Computed values

| crystal | symmetry | system | method | remark | result |
|---|---|---|---|---|---|
| Y-substituted Pbca ZrO₂ (antipolar orthorhombic), Y/(all cations) = 6.25%, compensating O vacancy site fraction = 1.56% | - | polar-phase (111) in-plane lattice, ε_∥ = +3%, this phase in its lowest-energy epitaxial orientation, single quasirandom Zr₃₀Y₂O₆₃ supercell | r²SCAN+rVV10 | not checked against measurements | shortest pseudocubic lattice parameter 5.127 angstrom; length of the middle pseudocubic axis 5.170 angstrom; long-axis lattice parameter of the pseudocubic cell 5.322 angstrom |
| a-HfO₂ with a surface OH coverage of 6.7 per nm² | - | reaction O-H* + MoCl5 → O-MoCl4* + HCl at a full inhibitor layer of aniline (bound by aniline + OH* → C6H6N* + H2O; 4.2 per nm²), 1.19 nm² of surface per supercell | r²SCAN+rVV10 | one patch of a glass that a learned potential made | reacting H···Cl separation at the transition state 1.35 angstrom; reacting Mo···O separation at the transition state 1.97 angstrom; reacting O···H separation at the transition state 1.61 angstrom; reacting Mo···Cl separation at the transition state 2.86 angstrom |
| a single Ir adatom at an A step (with a square microfacet) of Cu(111) | - | - | r²SCAN+rVV10 | this method missed its lab check on metal adatoms; one such structure, met by chance | adsorption energy relative to the gas-phase atom after incorporation into or restructuring of the surface -6.531 eV |
| polar orthorhombic (Pca21) Hf0.5Zr0.5O2 with Ti on 6.25% of the cation sites | - | (111) film at -1% biaxial strain, one quasi-random Hf15Zr15Ti2O64 cell, uniform polarization reversal with oxygen crossing the cation planes, through Pbcm | DFT-r2SCAN | the same calculation in r2SCAN+rVV10 missed its lab check; real films switch at far lower fields | intrinsic coercive field from max. dE/dP along the path, forward switching 15.2 MV/cm; intrinsic coercive field from max. dE/dP along the path, backward switching 15.3 MV/cm |
| intermediate of the gas-phase reaction MoOCl4 + Si(OSiH3)3 → MoCl4 + Si(O)(OSiH3)3 | - | doublet, with both the old and the new bonds; second reactant: a molecular model of an E′ centre, which is a threefold Si with an unpaired electron; surface modeled: silica | PBE0-D3(BJ)//ωB97X-D3(BJ) | not checked against measurements | ΔH(298 K) relative to separated reactants -341.0 kJ mol⁻¹ |
| the reaction Pt(CH3)3* → Pt(CH3)2* + CH3* on Pt(111) | - | - | harmonic transition-state theory on RPBE//rev-vdW-DF2 | - | log10 of the forward rate coefficient in s⁻¹ at 200 °C 3.8; log10 of the forward rate coefficient in s⁻¹ at 300 °C 5.3; log10 of the forward rate coefficient in s⁻¹ at 400 °C 6.4; log10 of the reverse reaction rate per site in s⁻¹ at unit coverages and 300 °C 2.2 |
| pseudomorphic Mo/V(110) | - | - | r²SCAN+rVV10 in VASP | this method missed its lab check on wetting; the program warned about an electronic state; the slab's magnetism may be an artefact | average energy per atom to desorb the whole first monolayer as free atoms 6.05 eV; energy per atom to bury the first monolayer beneath the top substrate layer 0.11 eV |
| Al | No. 225 | free-standing 0.42 nm thick (110) film, 3 monolayers, 300 K, transport along [11̄0] | PBEsol on rescaled r²SCAN geometries | not checked against measurements | ballistic conductance per unit width for a Fermi level shift of -0.2 eV 8.80 G₀/nm; ballistic conductance per unit width for a Fermi level shift of -0.1 eV 9.17 G₀/nm; ballistic conductance per unit width for a Fermi level shift of +0.1 eV 9.60 G₀/nm; ballistic conductance per unit width for a Fermi level shift of +0.2 eV 9.75 G₀/nm |
| gas-phase reaction Ta(OtBu)5 + NH3 → Ta(NH2)(OtBu)4 + tBuOH | - | - | ωB97M-V//PBE0-D3(BJ) | not checked against measurements; the saddle lies below the separated products; the barrier from the reactants' complex may be much higher | one-step activation enthalpy at 298 K relative to the separated reactants 13.9 kJ mol⁻¹; one-step Gibbs free energy barrier at 298 K and 1 bar relative to the separated reactants 65 kJ mol⁻¹; one-step Gibbs free energy barrier at 500 K and 1 bar relative to the separated reactants 99 kJ mol⁻¹; one-step Gibbs free energy barrier at 700 K and 1 bar relative to the separated reactants 133 kJ mol⁻¹ |
| the gas-phase ion-pair formation e⁻ + ZrH2F2 → ZrH2F⁺ + F⁻ + e⁻ | - | - | r²SCAN-D4//ωB97X-D3(BJ) | not checked against measurements | 0 K thermochemical limit for the reaction 11.16 eV |
| anatase TiO2 with 2 Sc for Ti and 2 Ta for Ti in 8 formula units | - | lowest arrangement found, stress-free, space group P-1, the ideal anatase cell's axes a ≤ b | DFT (LDA) | not checked against measurements | unit cell parameter a 3.811 angstrom; b-axis lattice constant 3.817 angstrom; c lattice parameter 9.820 angstrom; formula unit volume V_fu 35.72 Å3; greatest deviation of any interaxial angle from 90° 0.2 ° |
| Al₂Y | No. 227 | off-center Cl on Al's site | DFT-r2SCAN | not checked against measurements | E_f − E_f,min for Cl sites, Al-rich limit bounded by zero native defect formation energy 2.14 eV; E_f − E_f,min for Cl sites, Y-rich limit bounded by zero native defect formation energy 0.00 eV; relative formation energy of Cl (most stable site = 0) at chemical potentials midway between the two limits 0.13 eV |
| gaseous Al(C5Me5)Me2 | - | name: dimethyl(pentamethylcyclopentadienyl)aluminium | binary-encounter-Bethe (BEB) theory on Hartree-Fock orbitals with an ωB97M-V threshold | not checked against measurements | total electron-impact ionization cross section at 50 eV 30.9 Å²; total electron-impact ionization cross section at 70 eV 32.6 Å²; total electron-impact ionization cross section at 100 eV 31.5 Å²; total electron-impact ionization cross section at 200 eV 24.7 Å²; total electron-impact ionization cross section at 500 eV 14.3 Å²; total electron-impact ionization cross section at 1000 eV 8.65 Å² |
| Al(NMe2)3 adsorbed on bare CoSi2(111), ending in a Si-Co-Si trilayer | - | coverage 0.91 per nm², intact | r²SCAN+rVV10 | - | net atoms-in-molecules (Bader) charge on the adsorbate -0.14 e; change in work function on adsorption (ΔΦ) -1.44 eV |
| elementary step CH₂CCH₂* + O* → CH₂CCH* + OH* on Ru(0001) | - | - | optB88-vdW//rev-vdW-DF2 | the same calculation in rev-vdW-DF2 missed its lab check | barrier height from the separately adsorbed reactants 1.49 eV |
| amorphous In₂O₃ after uptake of one water molecule (molecular, or dissociative to give two OH) | - | mean over sites beside voids, Fermi level at the conduction band minimum, against water vapour | HISS | a learned potential made the glass; not checked against measurements, and a related check on crystals missed; without dispersion | formation energy (charge 0, as two hydroxyls) -1.29 eV; formation energy (charge 0, as a whole molecule) -0.64 eV |
| ZB Al₀.₆₇Sc₀.₃₃N containing 2.08% magnesium and 2.08% titanium (cation basis) | - | zero stress, one Al₃₀Sc₁₆TiMgN₄₈ special quasirandom structure (SQS) | r²SCAN+rVV10 | not checked against measurements | a lattice parameter 4.542 angstrom |
| a free-standing (100) film of 6 cation layers cut from β (C2/m) Ga2O3 | - | indexed on a 12.2 × 3.0 × 5.8 Å cell, 2×1 cell, with 2 H2O taken up on each face per 35 Å² cell | one-shot HSE06 on r²SCAN+rVV10 orbitals and geometries | not checked against measurements; sensitive to the arrangement of H; the k-mesh can miss a band edge | E_vac − E_CBM(bulk) at the surface with the higher vacuum level 3.15 eV; electron affinity (EA) based on the bulk conduction band edge, on the side where the vacuum level is lower 2.75 eV |
| amorphous Si₂N₂O surface terminated with 1.7 NH₂, 3.4 OH and 3.4 NH groups per nm² | - | reaction Ru(tmm)(CO)3 → Ru(tmm)(CO)2* + CO (Ru(tmm)(CO)3 = tricarbonyl(trimethylenemethane)ruthenium), cell footprint 1.18 nm², gas pressure set to 10 Pa | transition-state theory on HSE06-D3(BJ)//r²SCAN+rVV10 | not checked against measurements; its edge-sharing tetrahedra may be unusually reactive; one patch of a glass that a learned potential made; the slab has a lower form; with estimated vibrations | Arrhenius activation energy of the gaseous product's desorption step, 250 °C 0.20 eV; log10 of the first-order rate constant for desorption of the gaseous product in s⁻¹ at 250 °C 11.4 |
| P42/nmc tetragonal Hf₀.₅Zr₀.₅O₂ containing 12.5% gallium and 12.5% tantalum on the metal sites | - | zero stress, one Hf₁₂Zr₁₂Ga₄Ta₄O₆₄ special quasirandom structure (SQS) | DFT (LDA) | the same calculation in r2SCAN+rVV10 missed its lab check; the tetragonal cell is distorted, and is tetragonal only on average; the cell is held, and may deform if free; linear only in small fields | mean static relative permittivity at constant strain 40.5; smallest principal static relative permittivity, strain-clamped 18.6; intermediate principal value of the clamped static dielectric tensor 40.3; highest principal static relative permittivity at constant strain 62.7 |
| SiHBr → SiH + Br (gas phase) | - | - | CCSD(T)//ωB97X-D3(BJ) | not checked against measurements | bond strength (BDE, 0 K) 3.69 eV |
| diamond cubic Si | - | substitutional B paired with substitutional Au (B_Si–Au_Si), charge 0, spin 1, about C1 symmetry, nucleus: Au with 1 B at 2.27 Å and 3 Si at 2.47 to 2.49 Å, part of the defect, 2.27 Å from the atom with the most spin | DFT-HSE06 | transition-metal guests' couplings missed their lab check; the ground state is unsure; the orbital term is left out, and may be large | ¹⁹⁷Au principal hyperfine coupling constant of smallest magnitude -8.23 MHz; principal component of the ¹⁹⁷Au HFC tensor with the middle absolute value 16.6 MHz; largest-magnitude principal value of the ¹⁹⁷Au hyperfine tensor 20.6 MHz; core-polarization part of the isotropic ¹⁹⁷Au hyperfine coupling -2.90 MHz |
| gas-phase dissociative ionization e⁻ + Cr(acac) → Cr⁺ + acac + 2 e⁻ | - | acac: acetylacetonato | PBE0-D3(BJ)//ωB97X-D3(BJ) | not checked against measurements | 0 K thermochemical limit for the reaction 10.37 eV |
| amorphous InGaZnO4 (cooled at 3 K/ps) | - | Zn atom (with a share of the trapped electrons; neighbours O at 2.07, 2.12 and 2.16 Å; nearest metal Ga at 2.61 Å; 1.68 Å from the defect) at an O vacancy holding one H (charge -1; as H on metal; the missing O was bonded to 2 Ga and 1 Zn; nearest metals Ga at 1.6 Å, Zn at 1.7 Å, Ga at 2.1 Å, Ga at 3.1 Å and Zn at 3.5 Å) | HSE06 on r²SCAN geometries | such values missed their lab check; a learned potential made the glass; it may ionize in a larger cell; metals trap two of the electrons, and in HSE06 such forms are almost never as stable as charge +1; the sign means little, as η is near 1 | ⁶⁷Zn quadrupolar coupling constant C_Q -17.1 MHz; quadrupolar asymmetry parameter η_Q 0.88 |